{"compound": "amorphous In-Ga-Zn oxide (In:Ga:Zn = 4:1:1)", "system": "Zn atom (bonded to 4 O; 3.44 Å from the defect) at an O vacancy (charge 0; the missing O was bonded to 3 In; nearest metals In at 1.7 Å, In at 2.1 Å, In at 2.5 Å, In at 3.1 Å and In at 3.1 Å)", "method": "HSE06 on r²SCAN geometries", "remark": "such values missed their lab check; a learned potential made the glass; it may ionize in a larger cell", "⁶⁷Zn quadrupole coupling constant (C_Q) [MHz]": -24.5}
{"compound": "a-In–Ga–Zn–O with cation ratio In:Ga:Zn = 5:1:6", "system": "Zn atom (bonded to 4 O; 3.31 Å from the defect) at an O vacancy holding two H (charge +2; as one H on metal and a hydroxyl; the missing O was bonded to 4 Zn; nearest metals Zn at 1.9 Å, Zn at 1.9 Å, Zn at 2.0 Å, Zn at 2.0 Å and Ga at 3.6 Å)", "method": "DFT-r2SCAN", "remark": "such values missed their lab check; a learned potential made the glass", "⁶⁷Zn quadrupole coupling constant (C_Q) [MHz]": 22.5, "quadrupolar asymmetry parameter ηQ": 0.35}
{"compound": "non-crystalline Ga-Zn oxide of metal composition Ga:Zn = 1:2", "system": "Zn atom (bonded to 4 O; 2.35 Å from the defect) at an O vacancy with one H 3.9 Å away (charge -1; as H on metal; the missing O was bonded to 4 Zn; the metals nearest to the vacant site are Zn at 1.6 Å, Zn at 1.8 Å, Zn at 1.9 Å, Zn at 2.1 Å and Zn at 2.9 Å)", "method": "DFT-r2SCAN", "remark": "such values missed their lab check; a learned potential made the glass; it may ionize in a larger cell; metals trap two of the electrons, and in HSE06 such forms are almost never as stable as charge +1", "⁶⁷Zn quadrupole coupling constant (C_Q) [MHz]": 29.5, "quadrupolar asymmetry parameter ηQ": 0.19}
{"compound": "non-crystalline In-Zn oxide of metal composition In:Zn = 1:5", "system": "Zn atom (bonded to 4 O; 2.02 Å from the defect) at an O vacancy holding one H (charge +1; as H on metal; the missing O was bonded to 2 In and 2 Zn; nearest metals Zn at 2.0 Å, Zn at 2.0 Å, In at 2.2 Å, In at 2.9 Å and Zn at 3.2 Å)", "method": "LAK on r²SCAN geometries", "remark": "such values missed their lab check; a learned potential made the glass", "⁶⁷Zn quadrupole coupling constant (C_Q) [MHz]": 32.4}